## tetragonal Ta<sub>3</sub>PdIr<sub>2</sub> in P4/mmm
PBEsol results
density of states within about 0.2 eV of the Fermi level: 0.726 states/eV per atom
shear modulus (Hill average): 112.5 GPa
Young's modulus (Hill average): 296.3 GPa
elastic constant C11: 467.1 GPa
elastic constant C12: 140.4 GPa
elastic constant C13: 189.3 GPa

## orthorhombic HfTiNi in Pnma
r²SCAN+rVV10 results
formation energy: -0.34 eV per atom

## trigonal Co<sub>2</sub>Cu<sub>4</sub>Al<sub>9</sub> in P-3m1
SevenNet-0 (machine-learned potential) results
lowest optical phonon at the zone centre (negative if imaginary): 53.73 cm⁻¹

## trigonal Ca<sub>3</sub>Mg<sub>6</sub>Sb<sub>2</sub>PAs<sub>3</sub> in P31m
PBEsol results
formation energy: -0.85 eV per atom